Calculated properties

Task: estimate the ωB97M-V//ωB97X-D3(BJ) result for gaseous Co(OAc)2 (name: bis(acetato)cobalt) (remark: not checked against measurements; an electronic state is unsure).
Answer: first vertical ionization energy 9.73 eV

Q: What does GGA-PBEsol give for a single Sn adatom on graphene (unreacted with the surface) (remark: the same calculation in r2SCAN+rVV10 missed its lab check; the program warned about an electronic state)?
A: The Eb = E_slab + E_atom − E_slab+atom is 0.45 eV.

Q: What does PBEsol on HSE06 geometries give for As on Si's site next to N on O's site in alpha-quartz SiO2 in P3221 (charge +1, spin 1/2, about C1 symmetry, nucleus: O with 2 Si at 1.59 to 1.62 Å, 2.63 Å from the atom with the most spin)?
A: The isotropic part of the ¹⁷O hyperfine tensor is -2.57 MHz, the electron–nuclear dipolar coupling constant T for ¹⁷O (A∥ = A_iso + 2T) is -2.20 MHz, the electric quadrupole interaction constant eQV_zz/h of O-17 is -4.98 MHz and the Voronoi spin population of the atom is 0.012 electrons.

Task: estimate the r²SCAN result for a Ga atom (bonded to 4 O at 1.79 to 1.87 Å) in low-density a-InGaZnO₄ (ρ = 5.53 g/cm³) (quenched structure 3, no defects) (remark: such values missed their lab check; a learned potential made the glass).
Answer: ⁷¹Ga QCC (C_Q) -16.9 MHz and quadrupole asymmetry parameter η 0.49

Task: estimate the rev-vdW-DF2 result for Si₂Cl₆_ad on the Si termination of tetragonal MoSi₂(112) already bearing O adatoms at an areal density of 9.7 nm⁻² (periodic surface cell of 1.24 square nanometres) (remark: the surface itself rearranges; the layer rearranges into a lower form than its reference; the search may have missed a lower arrangement of the layer; may include a further rebuilding of the surface).
Answer: longest Cl-Si bond length in the adsorbate 2.06 Å and Si–Si bond distance in the adsorbate 2.37 Å

Task: estimate the LAK on r²SCAN geometries result for an O atom (bonded to 2 In and 1 Zn at 1.99 to 2.04 Å) in amorphous phase of In-Ga-Zn-O with 4:2:3 cation stoichiometry (quenched structure 2, no defects) (remark: such values missed their lab check; a learned potential made the glass).
Answer: ¹⁷O quadrupolar coupling constant C_Q 5.67 MHz

Task: estimate the r²SCAN result for an extra Ga atom in borosilicate glass with four B to 15 Si (charge +1, mean over cells' lowest sites) (remark: the glass is a bond-switching model).
Answer: electrons lost by Ga according to Bader charge analysis 0.88 e and total spin moment M_tot 0 μB

Task: estimate the r²SCAN result for heavily doped SiGe (F-43m) with 3.7% substitution of Ge by In ([In] = 8.7×10²⁰ cm⁻³) (neutral dopants arranged periodically in an ordered alloy, fixed undoped r2SCAN cell, without spin-orbit interaction) (remark: the same calculation in HSE06 missed its lab check).
Answer: calculated change in Eg on adding as many holes to the undoped host in jellium 0.019 eV, optical effective mass of the undoped host with the same number of holes in a jellium background 0.326 m_0 and ħω_p (unscreened, undoped host with jellium background, equal hole density) 1.92 eV